Computed values

Formula & Space group & Theory & Electronic part of the relative permittivity (εel) & Ionic dielectric constant & Refr. index & Linear birefringence & sub-bandgap reflectance & αel [Å³ per formula unit] \\
\hline
ZnAlAsS & R3m & r2SCAN & 6.76 & 3.02 & 2.60 & 0.013 & 0.197 & 13.4 \\